DFT results

With HSE06-D3(BJ)//r2SCAN+rVV10, we obtain for the etch step HCl(g) → Cl (on 2 Zr) + H (on 1 O), with the surface's O-Zr formed (HCl splitting its H-Cl bond, starting over Zr and O) on bare monoclinic ZrO2(001) (1.07 nm² cell) (remark: not checked against measurements; other bonds change too; the surface is metastable, as it has a lower form) an energy of the same dissociation (from the separated reactants to its lowest product found, which may be bonded otherwise than in the equation) of -2.87 eV.
With rev-vdW-DF2//r2SCAN+rVV10, we obtain for the etch step CF4(g) → CF3 (on 1 Ge) + F (on 1 Ge) (CF4 breaking its C-F bond) on bare Ge(100), with buckled dimers (p(2×2)) (1.28 nm² cell) (remark: not checked against measurements) an energy of the same dissociation (from the separated reactants to its lowest product found, which may be bonded otherwise than in the equation) of -1.39 eV.